At the r2SCAN level, Mn2FeGeN (P4/mmm) shows a second-order elastic constant C11 of 225 GPa, a second-order elastic constant C12 of 35.6 GPa, a second-order elastic constant C13 of 63.1 GPa, a second-order elastic constant C33 of 298 GPa, a second-order elastic constant C44 of 47.9 GPa and a second-order elastic constant C66 of 48.2 GPa.
According to r2SCAN shifted to the HSE06 gap, rhombohedral Na₄Tb₃BiS₈ (#166) has an ordinary index n_o at 589 nm (E ⊥ c) of 2.56 and a c-axis refractive index at 589 nm of 2.37.